Computed values

* Pd5AgSn3 (space group P63/mcm), (11-22) surface: RPBE surface energy 0.71 J/m²
* Ir₃Sn₄ (space group Pnma), (201)-oriented surface: r²SCAN work function 4.45 eV
* Ir₄Si₅ (space group P2₁/m), (101̄)-oriented surface: r2SCAN+rVV10 surface energy 2.16 J/m²
* Pb₄SeCl₆ (space group Cm): r2SCAN+rVV10 density 6.34 g/cm³, energy above competing phases 28 meV/atom, cohesive energy 3.38 eV/atom
* 8H-SiC: the study of doping limits (r2SCAN+rVV10, against HSE06's band edges) n-type doping limit below the conduction-band bottom -1.84 eV, p-type doping limit above the valence-band top -0.67 eV, higher doping limit -0.67 eV
* Li₃CuF₆ (space group R3̄), (145̄0)-oriented surface: r2SCAN+U+rVV10 surface energy 0.62 J/m²
* Sc₂O₂(TeO₃) (space group P2₁/c), (100)-oriented surface: r²SCAN surface energy 0.60 J/m²
* BaPtSn₃ (space group I4mm), (112)-oriented surface: RPBE adsorption energy of whole CO2 in RPBE -0.15 eV
* Ca₇Zr₈Sb(BO₃)₁₆ (space group P1̄), (100)-oriented surface: r²SCAN (remark: may be polar) surface energy 0.71 J/m²
* AgAuTeS₃ (space group P2₁/c): r²SCAN magnetic moment 0.00 μB per atom
* ScIrGe (space group Pnma), (100)-oriented surface: r²SCAN surface energy 1.81 J/m²
* PdGeSb (space group P2₁/c): r²SCAN bulk modulus 101 GPa